Calculations on α-ditungsten carbide (space group P-3m1) (under biaxial strain of +1.6% in the (0001) plane, other dimensions fixed) with r2SCAN yield a density of states within about 0.2 eV of the Fermi level of 0.453 states/eV per atom, a mean Fermi velocity of 7.034 10⁵ m/s, an energy relative to the unstrained cell of 13.51 meV/atom and a mean in-plane stress, positive in tension of 10.39 GPa.
With PBEsol, we obtain for ZrTaC2 (space group R-3m) a density of states within about 0.2 eV of the Fermi level of 0.283 states/eV per atom and a mean Fermi velocity of 7.274 10⁵ m/s.
Calculations on BaCuBi (space group P63/mmc) (at 1 GPa) with SCAN yield a density of states within about 0.2 eV of the Fermi level of 0.092 states/eV per atom.
With GFN1-xTB (tight binding), we obtain for ZrSSe (space group P-6m2) (remark: doubtful: it relaxed to a cell whose proportions differ from the given one's by over 8%) a density of states within about 0.2 eV of the Fermi level of 0.273 states/eV per atom.
With PW91, we obtain for ordered Sn0.5Si0.125Ge0.375 (space group Cm) ((001) plane strained biaxially by -1.5%) a density of states within about 0.2 eV of the Fermi level of 0.109 states/eV per atom, an energy relative to the unstrained cell of 3.899 meV/atom and a mean in-plane stress, positive in tension of -1.432 GPa.
With LDA, we obtain for manganese sulfide (space group P63/mmc) a density of states within about 0.2 eV of the Fermi level of 0.553 states/eV per atom, a mean Fermi velocity of 2.658 10⁵ m/s and a largest spin moment on one atom of 2.046 μB. When MnS (α, Fm-3m) is measured, the ordered moment is 5 μB (for Mn, low temperature, neutron diffraction).
Calculations on CdCuO2 (space group R3m) with PBE yield a density of states within about 0.2 eV of the Fermi level of 0.795 states/eV per atom, a mean Fermi velocity of 1.810 10⁵ m/s and a largest spin moment on one atom of 0.331 μB.
With PBE, we obtain for yttrium diboride (space group P6/mmm) (at the lattice parameters of MgB2) a density of states within about 0.2 eV of the Fermi level of 0.409 states/eV per atom, a mean Fermi velocity of 5.556 10⁵ m/s, a Drude plasma energy (mean over directions) of 6.230 eV, a Drude plasma energy (in the basal plane) of 6.437 eV, a Drude plasma energy (along c) of 5.794 eV and a resistivity times mean free path, ρλ (mean over directions) of 7.703 10⁻¹⁶ Ω m².
With r2SCAN, we obtain for ZnTiAg2 (space group Fm-3m) (on the lattice of ZnTiPt2) a density of states within about 0.2 eV of the Fermi level of 0.428 states/eV per atom and a mean Fermi velocity of 4.616 10⁵ m/s.
With PBE+D3, we obtain for BeHg2Zn (space group P21) (uniaxially strained by -1.5% along [001], zero transverse strain) a density of states within about 0.2 eV of the Fermi level of 0.276 states/eV per atom.
With WC, we obtain for KYHf2Te6 (space group Amm2) a density of states within about 0.2 eV of the Fermi level of 0.201 states/eV per atom.
With WC, we obtain for MnPdNi2 (space group I4/mmm) a density of states within about 0.2 eV of the Fermi level of 1.410 states/eV per atom, a mean Fermi velocity of 2.019 10⁵ m/s, a spin polarisation near the Fermi level of -32.62 % and a largest spin moment on one atom of 3.498 μB.